Simulation summary

1. Na2PbCuF6 (P21/c, no. 14): r²SCAN+U ΔEf -2.5 eV atom⁻¹